Computed values

The V_Sb⁰ defect in tetragonal La₂Sb (space group #129) (supercell of 24 atoms) was studied in mTASK (remark: doubtful: the run may have ended in a false, metastable or unconverged electronic or spin state), where its DOS near EF (about ±0.4 eV) equals 0.894 states/eV per atom.
The Cl_S defect (3-fold site) in Chevrel-phase KMo₆S₈ (1/16 substitution) was studied in r2SCAN+D3(BJ)-ATM+SOC, where its DOS near EF (about ±0.4 eV) equals 0.530 states/eV per atom.
The Ga_Si⁰ defect in tetragonal BaGa₃Si (space group #107) (supercell of 45 atoms) was studied in HSE06 hybrid DFT, where its DOS near EF (about ±0.4 eV) equals 0.212 states/eV per atom.
The Cl_O defect in hexagonal La₅Si₃O (space group #193) (1/4 substitution) was studied in HSE06 hybrid DFT, where its DOS near EF (about ±0.4 eV) equals 0.475 states/eV per atom.
cubic Fe₃As (space group #223) was studied in DFT (PBEsol), where its DOS near EF (about ±0.4 eV) equals 0.675 states/eV per atom, its degree of spin polarisation around EF equals -32.54 % and its maximum local spin moment equals 2.317 Bohr magnetons.
orthorhombic PuCo₂Si₂ (space group #69) was studied in HSE06 hybrid DFT, where its DOS near EF (about ±0.4 eV) equals 0.264 states/eV per atom and its maximum local spin moment equals 4.707 Bohr magnetons.
The Au_Ru defect in orthorhombic CaRu₂Ga₃ (space group #63) (1/8 substitution) was studied in DFT (PBEsol), where its DOS near EF (about ±0.4 eV) equals 0.549 states/eV per atom.
Within DFT-LDA, Re substituting for Sn in δ-AuSn (space group P63/mmc) (1 in 16) is found to have a DOS near EF (about ±0.4 eV) of 0.447 states/eV per atom, a degree of spin polarisation around EF of -4.24 % and a maximum local spin moment of 1.667 Bohr magnetons.
Within optPBE-vdW, tetragonal U₂N₂ICl (space group #99) (remark: doubtful) is found to have a DOS near EF (about ±0.4 eV) of 1.320 states/eV per atom and a degree of spin polarisation around EF of 95.42 %.
orthorhombic PdIn₃ (space group #63) was studied in N12 (remark: doubtful: it relaxed to a cell whose proportions differ from the given one's by over 8%), where its DOS near EF (about ±0.4 eV) equals 0.350 states/eV per atom.
Within DFT (PBEsol), the As_Pd⁰ defect (site 3 of 3) in tetragonal La₂Pd₄As₃Te (space group #115) (supercell of 30 atoms) is found to have a DOS near EF (about ±0.4 eV) of 0.464 states/eV per atom.
Within r2SCAN+SOC, a neutral Ag-on-Si antisite (site 2 of 2) in La2AgSi3 (space group Fmmm) (24-atom cell) is found to have a DOS near EF (about ±0.4 eV) of 0.458 states/eV per atom.
The Ti_Hf defect (3-fold site) in hexagonal Hf₄BiAsP₂ (space group #187) (1/16 substitution) was studied in rMS-RPBEl, where its DOS near EF (about ±0.4 eV) equals 0.287 states/eV per atom.
monoclinic NiPdAu₄Sn₈ (space group #12) was studied in r2SCAN meta-GGA, where its DOS near EF (about ±0.4 eV) equals 0.399 states/eV per atom and its energy of mixing ΔE_mix (reference states: PdAu₂Sn₄ and NiAu₂Sn₄, both in space group R3̄m) equals 1.124 meV per atom.
triclinic Ta₂AgF₁₂ (space group #2) was studied in vdW-DF2, where its DOS near EF (about ±0.4 eV) equals 0.216 states/eV per atom.
The V_Sc⁰ defect in rhombohedral MgYSc₂Cu₄ (space group #166) (supercell of 32 atoms) was studied in HSE06 hybrid DFT, where its DOS near EF (about ±0.4 eV) equals 0.536 states/eV per atom.